Simulation summary

compound & system & theory & remark & O 1s binding energy (referenced to the vacuum level of the adsorbate-free surface, calibrated to one measured line) [eV] & O 1s BE shift from the substrate signal [eV] \\
\hline
hydroxylated α-Al2O3(0001) surface with 15.3 bridging OH groups per nm² & surface O atom (bonded to H and 2 Al, and to Ti of the adsorbate; donating an H bond to O; 0.2 Å above the adsorbate-free surface's top heavy atom) beside intact adsorbed Ti(OEt)4, coverage 0.73 per nm² & HSE06 ΔSCF on r²SCAN+rVV10 geometries & its lab check passed, but had no case like this & 535.84 & 1.69 \\
aminated monoclinic HfO2(001), with 3.8 bridging NH2 and 3.8 bridging OH per nm² & O atom (bonded to 2 H, and to Hf of the surface; donating an H bond to O) of intact adsorbed H2O, coverage 0.95 per nm² & PBEsol ΔSCF on r²SCAN+rVV10 geometries & its lab check passed, but had no case like this; the surface is metastable, as it has a lower form; at best metastable, as a reacted form is lower & 538.51 & 3.69 \\
non-crystalline SiO2 carrying 4.1 OH per nm² of surface & surface O atom (bonded to Si, and to Si of the adsorbate; 0.3 Å below the adsorbate-free surface's top heavy atom; one of 2 alike) beside the adsorbed product of the step O-H* + O-SiH2Me* → (O)2SiHMe* + H2 (earlier: SiH3Me binds at O-H and loses H as H2), coverage 0.69 per nm² & PBEsol ΔSCF on r²SCAN+rVV10 geometries & its lab check passed, but had no case like this; one small patch, and a learned potential made the glass; the surface is metastable, as it has a lower form; the product may have lower forms & 538.18 & 0.02 \\
hydroxylated anatase TiO2(001), with 4.7 terminal OH per nm² & surface O atom (bonded to O and 2 Ti; 1.5 Å below the adsorbate-free surface's top heavy atom) beside reacted XeF2 (split into Xe (with no bond to the surface) and 2 × F (on Ti)), coverage 0.78 per nm² & HSE06 ΔSCF on r²SCAN+rVV10 geometries & its lab check passed, but had no case like this; the real surface's full reconstruction is left out; other products may be lower & 538.18 & 2.42 \\
hydroxylated w-ZnO(0001) with a bridging OH coverage of 5.6 nm⁻² & O atom (bonded to C, and to Zn of the surface; accepting an H bond from O) of intact adsorbed CO, coverage 0.92 per nm² & PBEsol ΔSCF on r²SCAN+rVV10 geometries & the slab has an unscreened polarization field; the slab's own field lowers the top's lines by roughly 0.2 eV against the substrate's; a bond of the surface opens & 534.55 & 1.03 \\